Calculations on an O atom (neighbours Ga at 1.89 Å (which has 4 O), Ga at 1.95 Å (5 O), Zn at 2.08 Å (4 O), Ga at 2.09 Å (4 O); 3.67 Å from the defect) at an O vacancy holding two H (charge 0; as two H on metals; the missing O was bonded to 2 Ga and 2 Zn; nearest metals Zn at 1.7 Å, Ga at 2.0 Å, Ga at 2.2 Å, Zn at 2.4 Å and Zn at 3.5 Å) in gallium zinc oxide (amorphous, 2 Ga per 1 Zn) with r2SCAN ΔSCF (remark: not checked against measurements; a learned potential made the glass) yield a ΔBE(O 1s) relative to the O mean in the defect-free film of 0.27 eV.
Calculations on an O atom (bonded to H and C, and to La of the surface; donating an H bond to O) of intact adsorbed acetylacetone (enol) on hydroxylated hexagonal La2O3(0001) (10.0 OH/nm²) (coverage 0.83 per nm²) with r2SCAN ΔSCF on r2SCAN+rVV10 geometries (remark: not checked against measurements; one of several forms of this termination; the surface is metastable, as it has a lower form; at best metastable, as a reacted form is lower; a bond of the surface opens; a little less sure, as it converged slowly) yield an O 1s binding energy shift referenced to the O bonded to H and C in gas-phase Hacac of -3.06 eV and a final-state (screening) part of the O 1s shift (relative to O bonded to H and C in gaseous Hacac) of -1.28 eV.
Calculations on an O atom (in O2Ru; bonded to Ru, and to Si of the surface) of reacted RuO4 (split into ORu (on Si) and 3 × O (on Si)) on Si(100)-(2×1), with one NH2 and one H on each dimer, and every NH2 on the same side of the row (coverage 0.85 per nm²) with r2SCAN ΔSCF on r2SCAN+rVV10 geometries (remark: not checked against measurements; other products may be lower) yield an O 1s XPS chemical shift referenced to the O atom bonded to Ru in the free RuO4 molecule of -5.68 eV, a ΔBE_initial(O 1s) vs. O bonded to Ru in RuO4(g) of -3.70 eV and an O 1s BE shift due to final-state effects, referenced to O bound to Ru in RuO4 vapor of -1.98 eV.
Calculations on an O atom (neighbours Ga at 1.92 Å (which has 4 O), Ga at 1.94 Å (4 O), Ga at 2.02 Å (4 O), Zn at 2.05 Å (4 O); 3.96 Å from the defect) at an O vacancy (charge +2; the missing O was bonded to 2 Ga and 1 Zn; nearest metals Ga at 2.0 Å, Ga at 2.1 Å, Zn at 2.5 Å, Ga at 3.3 Å and Ga at 3.4 Å) in gallium zinc oxide (amorphous, 1 Ga per 1 Zn) with HSE06 ΔSCF on r2SCAN geometries (remark: not checked against measurements; a learned potential made the glass; without the cell's charged background, about 0.2 eV higher per unit of positive charge) yield a ΔBE(O 1s) relative to the O mean in the defect-free film of 1.06 eV.
With PBEsol ΔSCF on HSE06 geometries, we obtain for an O atom (bonded to 3 Zn at 1.97 to 2.08 Å and 1 Hf at 2.12 Å; 2.9 Å from the defect's centre; 0.7 Å into the amorphous InGaZn4O7 from the interface) at an O vacancy (charge +2; 2.7 Å into the amorphous InGaZn4O7 from the interface) in a stack of non-crystalline HfO2 layer over a non-crystalline InGaZn4O7 underlayer (remark: atoms' shifts narrowly missed their lab check; one small model of the interface; includes a wider rearrangement of the stack) an O 1s core-level shift relative to the same atom in the defect-free structure of 0.55 eV, an O 1s core-level shift in the initial-state approximation, with respect to the same atom in the absence of the defect of 0.64 eV and an O 1s chemical shift due to final-state effects, relative to the same atom in the defect-free system of -0.09 eV.
With PBEsol ΔSCF on HSE06 geometries, we obtain for an O atom (bonded to 2 Si at 1.61 to 1.63 Å with an angle of 171°; 2.7 Å from the defect's centre; 1.4 Å into the amorphous SiO2 from the interface at the C face (000-1) of 4H-SiC) at a C dangling bond (backed by three Si) with added F (charge 0; 0.2 Å into the 4H-SiC from the interface at the C face (000-1) of 4H-SiC) in a stack of N-incorporated SiO2 on the polar surfaces of 4H-SiC (remark: atoms' shifts narrowly missed their lab check; one small model of the interface) an oxygen 1s binding energy minus its average over the interior of the amorphous SiO2 lacking the defect of -0.54 eV, an initial-state contribution to the O 1s core-level shift relative to the mean line position inside defect-free amorphous SiO2 of -0.11 eV and a ΔBE(O 1s), final-state component, w.r.t. avg. BE inside defect-free a-SiO2 of -0.43 eV.
Calculations on an O atom (bonded to 2 Hf at 2.06 to 2.15 Å and 1 Zr at 2.11 Å; 2.8 Å from the defect's centre; 2.0 Å into the orthorhombic Hf0.5Zr0.5O2 from the interface) at an O vacancy with added 2 F (charge +1; spin moment 1 μB; at the interface) in a stack of amorphous SiO2 with an orthorhombic Hf0.5Zr0.5O2(100) overlayer with r2SCAN ΔSCF on HSE06 geometries (remark: atoms' shifts narrowly missed their lab check; one small model of the interface; the alloy is an ordered stand-in; the mean of any spin-split line) yield an O 1s core-level shift relative to the same atom in the defect-free structure of 0.19 eV.
Calculations on an O atom (bonded to 3 Al at 1.82 to 1.88 Å; 4.3 Å from the defect's centre; 4.4 Å into the amorphous Al2O3 from the interface at the N face (000-1) of GaN) at interstitial H (charge +1; 2.6 Å into the amorphous Al2O3 from the interface at the Ga face (0001) of GaN) in a stack of Al2O3 layer on the (0001) surface of GaN with r2SCAN ΔSCF on HSE06 geometries (remark: atoms' shifts narrowly missed their lab check; one small model of the interface; the glass has partly ordered) yield an oxygen 1s binding energy minus its average over the interior of the amorphous Al2O3 lacking the defect of 0.26 eV.
Calculations on a Mg-for-B substitution adjacent to an O-for-N substitution in h-BN [#194] (at the measured lattice, charge 0, atom: O with 2 B at 1.41 Å and 1 Mg at 1.92 Å, part of the defect) with r2SCAN ΔSCF (remark: such values missed their lab check) yield an O 1s core-level binding energy shift relative to substitutional O on the N site in charge state +1 of -2.91 eV, an initial-state contribution to the O 1s core-level shift relative to substitutional O on the N site in charge state +1 of -3.16 eV and a final-state contribution to the O 1s core-level shift relative to O on the N site in charge state +1 of 0.25 eV.
Calculations on an O atom (neighbours Ga at 2.10 Å (which has 5 O), In at 2.13 Å (6 O), In at 2.15 Å (6 O), In at 2.22 Å (6 O)) in indium gallium oxide (amorphous, 2 In per 1 Ga) (defect-free, quenched sample 5) with r2SCAN ΔSCF (remark: not checked against measurements; a learned potential made the glass) yield a ΔBE(O 1s) relative to the O mean in the defect-free film of -0.28 eV.
Calculations on an added O atom (bonded to 1 H at 0.97 Å and 1 Si at 1.60 Å with an angle of 120°; 4.8 Å into the amorphous SiO2 from the interface) at a Si dangling bond (backed by three O) with added OH (charge 0; 4.5 Å into the amorphous SiO2 from the interface) in a stack of SiO2 on Si(110) with r2SCAN ΔSCF on HSE06 geometries (remark: atoms' shifts narrowly missed their lab check; one small model of the interface) yield an oxygen 1s binding energy minus its average over the interior of the amorphous SiO2 lacking the defect of -0.38 eV.
With LAK ΔSCF on r2SCAN geometries, we obtain for the O atom (of those within 4 Å) whose 1s level changes most at an O vacancy (charge +2) in indium zinc oxide (amorphous, 1 In per 2 Zn) (remark: not checked against measurements; a learned potential made the glass; without the cell's charged background, about 0.2 eV higher per unit of positive charge; some sites aren't minima in HSE06; some sites include a lasting rearrangement of the glass) a mean shift in O 1s core-electron binding energy (ΔCEBE) across 31 sites, measured from the oxygen average in the defect-free film of 0.32 eV, a ΔBE(O 1s) relative to the O mean in the defect-free film (min of 31 sites) of -0.89 eV, a shift in O 1s core-electron binding energy (ΔCEBE) from the O average of the film without defects, maximum of 31 sites of 1.00 eV, an average O 1s binding energy of the 3 sites bonded to 2 In and 1 Zn minus the average for O in the defect-free film of -0.04 eV, an average O 1s binding energy of the 8 sites bonded to 2 In and 2 Zn minus the average for O in the defect-free film of 0.30 eV and an average O 1s binding energy of the 10 sites bonded to 1 In and 3 Zn minus the average for O in the defect-free film of 0.46 eV.
With r2SCAN ΔSCF, we obtain for an O atom (neighbours Zn at 1.96 Å (which has 4 O), Zn at 1.98 Å (4 O), Zn at 2.06 Å (5 O), In at 2.23 Å (6 O)) in amorphous In-Zn oxide (In:Zn = 1:5) (defect-free, quenched sample 3) (remark: not checked against measurements; a learned potential made the glass) a ΔBE(O 1s) relative to the O mean in the defect-free film of -0.22 eV.
Calculations on an O atom (bonded to H, and to 3 W of the surface) of intact adsorbed OH on W(110) (clean surface) (coverage 0.88 per nm²) with PBEsol ΔSCF on r2SCAN+rVV10 geometries (remark: not checked against measurements) yield an EB(O 1s) + Φ(adsorbate-free surface) − EB(O 1s of O bonded to 2 H in gas-phase H2O) of -2.16 eV.
With PBEsol ΔSCF on HSE06 geometries, we obtain for an O atom (bonded to 1 Al at 1.79 Å, 1 Ga at 1.80 Å and 1 In at 2.23 Å; 2.4 Å from the defect's centre; 0.4 Å into the amorphous InGaZnO4 from the interface) at an O vacancy (charge +2; 0.2 Å into the amorphous InGaZnO4 from the interface) in a stack of non-crystalline Al2O3 layer over a non-crystalline InGaZnO4 underlayer (remark: atoms' shifts narrowly missed their lab check; one small model of the interface; includes a wider rearrangement of the stack; not converged with the cell's size) an O 1s core-level shift relative to the same atom in the defect-free structure of 0.78 eV and an O 1s core-level shift in the initial-state approximation, with respect to the same atom in the absence of the defect of 0.60 eV.
With HSE06 ΔSCF, we obtain for an O atom (bonded to 1 Si at 1.57 Å and 1 Hf at 1.96 Å with an angle of 158°; 4.3 Å from the defect's centre; 0.8 Å into the amorphous SiO2 from the interface) at interstitial H (charge -1; 0.5 Å into the amorphous SiO2 from the interface) in a stack of amorphous SiO2 with a monoclinic HfO2(001) overlayer (remark: atoms' shifts narrowly missed their lab check; one small model of the interface; includes this model's interface dipole) a shift in the oxygen 1s binding energy from its average in the interior of the monoclinic HfO2 in the structure without the defect of -0.38 eV.
With HSE06 ΔSCF on r2SCAN geometries, we obtain for an O atom (neighbours Ga at 1.80 Å (which has 4 O), Zn at 1.91 Å (4 O), Zn at 1.92 Å (5 O); 3.78 Å from the defect) at an O vacancy (charge 0; the missing O was bonded to 2 Ga and 1 Zn; nearest metals Ga at 1.0 Å, Ga at 2.0 Å, Zn at 2.4 Å, Zn at 3.1 Å and Zn at 3.6 Å) in amorphous mixed oxide of indium, gallium and zinc in the atomic proportions 1:3:6 (remark: not checked against measurements; a learned potential made the glass) a ΔBE(O 1s) relative to the O mean in the defect-free film of -0.09 eV.
With PBEsol ΔSCF on HSE06 geometries, we obtain for an O atom (bonded to 2 Si at 1.60 to 1.61 Å with an angle of 150°; 2.4 Å from the defect's centre; 6.4 Å into the amorphous SiO2 from the other interface) at an O vacancy (charge 0; 5.9 Å into the amorphous SiO2 from the interface) in a stack of non-crystalline Al2O3 layer over a non-crystalline SiO2 underlayer (remark: atoms' shifts narrowly missed their lab check; one small model of the interface; includes this model's interface dipole) an oxygen 1s binding energy minus its average over the interior of the amorphous Al2O3 lacking the defect of 0.44 eV, an initial-state contribution to the O 1s core-level shift relative to the mean line position inside defect-free amorphous Al2O3 of 0.04 eV and a ΔBE(O 1s), final-state component, w.r.t. avg. BE inside defect-free a-Al2O3 of 0.40 eV.
Calculations on an O atom (neighbours Ga at 1.93 Å (which has 4 O), In at 2.14 Å (4 O), Ga at 2.22 Å (5 O), In at 2.24 Å (5 O)) in indium gallium oxide (amorphous, 3 In per 1 Ga) (defect-free, quenched sample 7) with LAK ΔSCF on r2SCAN geometries (remark: not checked against measurements; a learned potential made the glass) yield a ΔBE(O 1s) relative to the O mean in the defect-free film of 0.51 eV.
With LAK ΔSCF on r2SCAN geometries, we obtain for an O atom (bonded to 4 Hf at 2.11 to 2.32 Å; 2.5 Å from the defect's centre; 3.5 Å into the amorphous HfO2 from the electrode's outer plane) at H on O's site (1.3 Å outside the electrode's outer plane) in a stack of amorphous HfO2 sandwiched between W(110) electrodes with 6.2 additional O atoms/nm² (remark: atoms' shifts narrowly missed their lab check; one small model of the interface; the stack has a lower, rebuilt form) an O 1s core-level shift relative to the same atom in the defect-free structure of 0.11 eV.
With HSE06 ΔSCF on r2SCAN geometries, we obtain for an O atom (neighbours Ga at 1.83 Å (which has 4 O), Zn at 1.97 Å (3 O), In at 2.13 Å (4 O); 2.75 Å from the defect) at an O vacancy (charge 0; the missing O was bonded to 2 In and 1 Zn; nearest metals In at 1.7 Å, In at 1.9 Å, Zn at 2.0 Å, Zn at 2.9 Å and Ga at 3.6 Å) in amorphous mixed oxide of indium, gallium and zinc in the atomic proportions 2:1:2 (remark: not checked against measurements; a learned potential made the glass) a ΔBE(O 1s) relative to the O mean in the defect-free film of -0.24 eV.
With PBEsol ΔSCF on HSE06 geometries, we obtain for an O atom (bonded to 3 Ga at 1.88 to 2.00 Å; 2.9 Å from the defect's centre; 4.8 Å into the amorphous InGaZnO4 from the other interface) at an O vacancy (charge 0; 6.5 Å into the amorphous InGaZnO4 from the interface) in a stack of non-crystalline HfO2 layer over a non-crystalline InGaZnO4 underlayer (remark: atoms' shifts narrowly missed their lab check; one small model of the interface) an oxygen 1s binding energy minus its average over the interior of the amorphous InGaZnO4 lacking the defect of 0.65 eV, an initial-state contribution to the O 1s core-level shift relative to the mean line position inside defect-free amorphous InGaZnO4 of 0.69 eV and a ΔBE(O 1s), final-state component, w.r.t. avg. BE inside defect-free a-InGaZnO4 of -0.04 eV.
Calculations on an O atom (neighbours Zn at 1.93 Å (which has 4 O), Zn at 1.98 Å (4 O), Zn at 1.99 Å (3 O), Zn at 2.23 Å (4 O); 3.94 Å from the defect) at an O vacancy (charge +2; the missing O was bonded to 4 Zn; nearest metals Zn at 2.0 Å, Zn at 2.2 Å, Zn at 2.6 Å, Zn at 2.9 Å and Zn at 3.3 Å) in amorphous Ga-Zn oxide (Ga:Zn = 1:5) with r2SCAN ΔSCF (remark: not checked against measurements; a learned potential made the glass; without the cell's charged background, about 0.2 eV higher per unit of positive charge) yield a ΔBE(O 1s) relative to the O mean in the defect-free film of 0.37 eV.
Calculations on an O atom (bonded to 3 Al at 1.88 to 1.95 Å and 1 Zn at 2.22 Å; 5.1 Å from the defect's centre; 0.6 Å into the amorphous Al2O3 from the interface) at an O vacancy (charge 0; 1.0 Å into the amorphous InGaZn4O7 from the interface) in a stack of non-crystalline Al2O3 layer over a non-crystalline InGaZn4O7 underlayer with r2SCAN ΔSCF on HSE06 geometries (remark: atoms' shifts narrowly missed their lab check; one small model of the interface; includes a wider rearrangement of the stack; atoms move off their sites) yield an O 1s core-level shift relative to the same atom in the defect-free structure of 1.31 eV.
With r2SCAN ΔSCF, we obtain for a Sc-for-Hf substitution adjacent to an O-site vacancy in HfO4Zr [#7] (polar orthorhombic phase, Hf and Zr in alternate (001) planes, charge +1, on the O site with 2 Hf at 2.04 to 2.13 Å and 1 Zr at 2.17 Å, atom: O with 1 Hf at 2.05 Å, 1 Sc at 2.13 Å and 1 Zr at 2.18 Å, 2.1 Å from the defect) (remark: such values missed their lab check) an O 1s binding energy shift with respect to the corresponding site in the pristine bulk of 0.12 eV, an O 1s core-level shift with respect to the site-averaged pristine bulk value of -0.10 eV, an initial-state contribution to the O 1s core-level shift relative to the same site in the perfect crystal of 0.25 eV and a final-state contribution to the O 1s core-level shift relative to the same site in the perfect crystal of -0.13 eV.
With r2SCAN ΔSCF, we obtain for an O atom (neighbours Zn at 1.81 Å (which has 3 O), Zn at 1.88 Å (4 O), Zn at 2.06 Å (4 O), Zn at 2.07 Å (4 O); 2.76 Å from the defect) at an O vacancy (charge +2; the missing O was bonded to 1 In and 3 Zn; nearest metals Zn at 2.4 Å, In at 2.4 Å, Zn at 2.5 Å, Zn at 2.7 Å and Zn at 2.9 Å) in indium zinc oxide (amorphous, 1 In per 3 Zn) (remark: not checked against measurements; a learned potential made the glass; without the cell's charged background, about 0.2 eV higher per unit of positive charge) a ΔBE(O 1s) relative to the O mean in the defect-free film of 0.71 eV.
Calculations on an O atom (bonded to 3 Al at 1.80 to 1.95 Å; 4.8 Å from the defect's centre; 4.0 Å into the amorphous Al2O3 from the interface at the C face (000-1) of 4H-SiC) at an O vacancy (charge -1; spin moment 1 μB; 1.8 Å into the amorphous Al2O3 from the interface at the C face (000-1) of 4H-SiC) in a stack of Al2O3 on 4H-SiC(0001) with HSE06 ΔSCF (remark: atoms' shifts narrowly missed their lab check; one small model of the interface; the mean of any spin-split line) yield an O 1s core-level shift relative to the same atom in the defect-free structure of -0.20 eV.
With r2SCAN ΔSCF on HSE06 geometries, we obtain for an O atom (bonded to 3 Zr at 2.05 to 2.11 Å; 2.3 Å from the defect's centre; 1.6 Å into the amorphous ZrO2 from the interface) at an O vacancy (charge -1; spin moment 1 μB; 1.9 Å into the amorphous ZrO2 from the interface) in a stack of non-crystalline ZrO2 layer over a non-crystalline Al2O3 underlayer (remark: atoms' shifts narrowly missed their lab check; one small model of the interface; the mean of any spin-split line) an oxygen 1s binding energy minus its average over the interior of the amorphous ZrO2 lacking the defect of -0.02 eV.
With r2SCAN ΔSCF on HSE06 geometries, we obtain for an O atom (bonded to 1 S at 1.64 Å and 2 Hf at 2.10 to 2.29 Å; bonded to the added S; 1.7 Å into the amorphous HfO2 from the interface) at an O vacancy with added S (charge +2; 2.6 Å into the amorphous HfO2 from the interface) in a stack of non-crystalline HfO2 layer over a non-crystalline In2O3 underlayer (remark: atoms' shifts narrowly missed their lab check; one small model of the interface; includes a wider rearrangement of the stack) an O 1s core-level shift relative to the same atom in the defect-free structure of 2.43 eV.
With HSE06 ΔSCF on r2SCAN+rVV10 geometries, we obtain for an O atom (in C9H21O3Ti; bonded to C and Ti, and to Hf of the surface) of the adsorbed product of the step O-H* + Ti(OiPr)4 → O-Ti(OiPr)3* + iPrOH on hydroxylated monoclinic HfO2(001), with 7.6 bridging OH per nm² (coverage 0.95 per nm²) (remark: not checked against measurements; the product may have lower forms) an O 1s XPS chemical shift vs. O bonded to C and Ti in gaseous Ti(O-i-Pr)4 of 0.02 eV.
With r2SCAN ΔSCF on r2SCAN+rVV10 geometries, we obtain for an O atom (bonded to C, and to Al of the surface) of intact adsorbed acetylacetone (enol) on hydroxylated α-Al2O3(1-102), with 4.1 terminal OH and 4.1 bridging OH per nm² (coverage 0.82 per nm²) (remark: not checked against measurements; at best metastable, as a reacted form is lower) a core-level shift (CLS) of O 1s with respect to O bound to C in the free acetylacetone molecule of 0.05 eV, an initial-state part of the O 1s shift (relative to O bonded to C in gaseous Hacac) of 1.01 eV and a core-hole screening contribution to the O 1s shift relative to O bonded to C in gaseous pentane-2,4-dione of -0.96 eV.
Calculations on an O atom (neighbours Zn at 1.94 Å (which has 3 O), In at 2.14 Å (6 O), In at 2.14 Å (6 O); 2.99 Å from the defect) at an O vacancy with one H 2.9 Å away (charge -1; as H on metal; the missing O was bonded to 3 In and 1 Zn; the metals nearest to the vacant site are In at 1.9 Å, In at 2.1 Å, Zn at 2.2 Å, In at 2.2 Å and In at 3.6 Å) in amorphous mixed oxide of indium, gallium and zinc in the atomic proportions 4:1:1 with LAK ΔSCF on r2SCAN geometries (remark: not checked against measurements; a learned potential made the glass; it may ionize in a larger cell; metals trap two of the electrons, and in HSE06 such forms are almost never as stable as charge +1; without the cell's charged background, about 0.2 eV higher per unit of positive charge) yield a ΔBE(O 1s) relative to the O mean in the defect-free film of -0.72 eV.